Task: estimate the HSE result for RhNi2Te6 in P-31m.
Answer: calculated band gap 0.00 eV

Q: What does HSE give for the (11-20) surface of InAl3N2As2 in P3m1 (9.1 Å thick) (remark: doubtful: it includes the strain energy of another functional's geometry)?
A: The surface energy is 0.26 J/m2.